Simulation summary

Q: What does SG4 give for Pt5Al7 [Amm2, no. 38]?
A: The formation energy per atom is -0.72 eV per atom.

Q: What does r2SCAN meta-GGA give for Fe7Co3PdNi3 [P4mm, no. 99] (remark: doubtful: it relaxed to a cell whose proportions differ from the given one's by over 8%)?
A: The formation energy per atom is -0.10 eV per atom.

Q: What does PET-MAD-S 1.6 (machine-learned potential) give for CsRb3P2I10 [Pmm2]?
A: The formation energy per atom is -1.05 eV per atom.

Task: estimate the r2SCAN+D3(BJ) result for Cu2MoCl6 [R3, no. 146].
Answer: formation energy per atom -0.91 eV per atom

Q: What does DFT (PBEsol) give for La2FeGe4 [Amm2, no. 38]?
A: The formation energy per atom is -0.65 eV per atom.

Q: What does SevenNet-l3i5 (machine-learned potential) give for NbCoNiAl [P-43m]?
A: The formation energy per atom is -0.47 eV per atom.

Q: What does PET-OMat-S (machine-learned potential) give for ScPdSn2 [P4/nmm]?
A: The formation energy per atom is -0.60 eV per atom.

Q: What does r2SCAN+D3(BJ) give for C4H6N6Se3 [C2/c, no. 15]?
A: The formation energy per atom is 0.04 eV per atom.

Task: estimate the DFT (PBEsol) result for Hf4NbCrN6 [Amm2, no. 38].
Answer: formation energy per atom -1.48 eV per atom

Task: estimate the PET-MAD-S 1.6 (machine-learned potential) result for AuGa [Pnma].
Answer: formation energy per atom -0.21 eV per atom

Q: What does PET-OMat-S (machine-learned potential) give for YCuSi [P6_3/mmc, no. 194]?
A: The formation energy per atom is -0.69 eV per atom.

Q: What does DFT (PBEsol) give for VMoP2 [P-6m2, no. 187]?
A: The formation energy per atom is -0.83 eV per atom.

Task: estimate the DFT-LDA result for AlB2-type WB2 [P6/mmm] (remark: doubtful: it includes the strain energy of another functional's geometry).
Answer: formation energy per atom -0.14 eV per atom

Task: estimate the DFT-LDA result for Ti3MoAl2 [P4/mmm, no. 123].
Answer: formation energy per atom -0.36 eV per atom

Q: What does HSE06 hybrid DFT give for NiAlSn [F-43m]?
A: The formation energy per atom is -0.41 eV per atom.

Q: What does DFT (PBEsol) give for Hf5CrN6 [C2/m, no. 12] (remark: not the ground state)?
A: The formation energy per atom is -1.61 eV per atom.